α-gallium(III) nitride, $\mathrm{Li_{Ga}}$, charge -1, spin 1/2, about C3v symmetry, nucleus: Ga with 4 N at 1.95 to 1.96 Å, 2.97 Å from the atom with the most spin / DD-PBE0 on HSE06 geometries / ⁶⁹Ga quadrupole coupling constant 2.37 MHz / net unpaired spin inside the atomic Voronoi polyhedron -0.003 electrons
β-gallia (C2/m), $\mathrm{Mn_{Ga}}$, charge +1, spin 3/2, on the Ga site with 6 O at a mean 2.00 Å, about Cs symmetry, nucleus: Ga with 4 O at 1.82 to 1.87 Å, 3.35 Å from the atom with the most spin, mean of 2 alike / DD-PBE0 on HSE06 geometries / ⁶⁹Ga quadrupole coupling constant 17.3 MHz / net unpaired spin inside the atomic Voronoi polyhedron 0.003 electrons